DFT results

Formula & Space group & Case & Method & Remark & Surface formation energy with respect to the bulk and H₂ molecules [J/m^2] \\
\hline
ordered Sn₀.₂₅Ge₀.₇₅(110) surface & Pmm2, #25 & H-passivated thin film, t = 3.5 Å & PBEsol & - & 0.422 \\
Ge & P42/mnm & (101) surface, 9.7 Å film, hydrogen-capped & r2SCAN & - & 0.262 \\
Ge2 Sn1(100) surface & C2/m, #12 & H-passivated thin film, t = 9.0 Å & rMS-RPBEl & doubtful: it includes the strain energy of another functional's geometry & 0.749 \\
Ge5 Sn1(010) surface & P2₁/m, #11 & H-passivated thin film, t = 4.1 Å & vdW-DF-cx & doubtful: it includes the strain energy of another functional's geometry & 0.360 \\
SnSiGe2 & Pmc21 & (010) surface, 21.3 Å film, hydrogen-capped & optB86b-vdW & doubtful: it includes the strain energy of another functional's geometry & 0.595 \\
Ge3Si & P21/m & (100) surface, 13.7 Å film, hydrogen-capped & PET-OMat-S+D3(BJ) (machine-learned potential) & - & 0.403 \\
ordered Ge₀.₂Si₀.₈(101) surface & I4₁/amd, #141 & H-passivated thin film, t = 11.5 Å & MS-B86bl & doubtful: it includes the strain energy of another functional's geometry & 0.127 \\
Si(010) surface & C2/m, #12 & H-passivated thin film, t = 7.7 Å & r2SCAN+rVV10 & - & 0.231 \\